Simulation summary

amorphous InGaZnO4 of low density (4.75 g/cm³), In atom (bonded to 5 O; 3.41 Å from the defect) at interstitial H (charge -1; as H on metal; nearest metals Zn at 1.7 Å, In at 1.9 Å, In at 3.4 Å, Zn at 3.5 Å and Ga at 3.5 Å)
functional: HSE06 on r²SCAN geometries
remark: such values missed their lab check, which had only other elements; a learned potential made the glass; usually not the lowest form at this charge; includes a lasting rearrangement of the glass
¹¹⁵In quadrupolar coupling constant C_Q: 424 MHz